DFT results

| formula | symmetry | theory | vibrational contribution to the free energy at 50 K [meV atom⁻¹] | vibrational contribution to the free energy at 100 K [meV atom⁻¹] | vibrational contribution to the free energy at 200 K [meV atom⁻¹] | vibrational contribution to the free energy at 298 K [meV atom⁻¹] | vibrational contribution to the free energy at 600 K [meV atom⁻¹] | vibrational contribution to the free energy at 1000 K [meV atom⁻¹] |
|---|---|---|---|---|---|---|---|---|
| SrZr3O4F6 | Fm-3m | r2SCAN | 60 | 59 | 50 | 33 | -56 | -231 |
| manganese gallium sulfide (MnGa₂S₄) | I4̄ | r2SCAN | 41 | 38 | 23 | -2 | -120 | -335 |
| zinc indium chromium selenide (ZnInCrSe₄) | Imma | r2SCAN | 28 | 24 | 3 | -29 | -170 | -416 |
| calcium tin nitride (CaSn₂N₂) | R3̄m | r2SCAN+rVV10 | 49 | 46 | 33 | 10 | -98 | -298 |
| Fe₆Ge₂Si | P6̄2m | r2SCAN | 40 | 38 | 23 | -1 | -117 | -328 |
| Ag₂HgSiTeS₃ | Cm | r2SCAN+rVV10 | 31 | 24 | -2 | -38 | -191 | -452 |
| LaB₂O₄Cl | P1̄ | r2SCAN | 98 | 96 | 87 | 71 | -9 | -164 |
| strontium cadmium iridium oxide (Sr₃CdIrO₆) | R3̄c | r2SCAN | 50 | 48 | 35 | 14 | -91 | -288 |
| hafnium niobium carbide (HfNb₂C₃) | P3̄m1 | r2SCAN | 70 | 69 | 60 | 45 | -37 | -202 |
| zinc beryllium selenide (ZnBe₃Se₄) | P4̄3m | r2SCAN | 51 | 48 | 35 | 14 | -92 | -289 |
| lithium indium fluoride (LiInF₄) | Pbcn | r2SCAN | 53 | 52 | 41 | 21 | -77 | -265 |
| calcium copper zinc phosphide (Ca₃Cu₂Zn₂P₄) | P3̄m1 | r2SCAN | 36 | 34 | 18 | -8 | -129 | -349 |
| VCr₂Ga intermetallic | Ama2 | r2SCAN | 37 | 35 | 21 | -4 | -121 | -335 |
| calcium ruthenium oxide (Ca₃RuO₆) | P2₁/c | r2SCAN | 60 | 58 | 49 | 32 | -59 | -235 |
| In2IrO6 | Pnnm | r2SCAN | 65 | 64 | 53 | 36 | -54 | -229 |
| strontium tin sulfide (SrSnS₃) | Cmcm | r2SCAN | 33 | 30 | 12 | -16 | -146 | -377 |